Simulation summary

* Zr grain-boundary diffusion in the Σ = 11 (113)[1-10] symmetric tilt GB of FCC Al: r2SCAN (remark: this method missed its lab check) Em(Zr_Al–V_Al) along [1-10] 0.91 eV, Em(Zr_Al–V_Al) along [33-2] 1.39 eV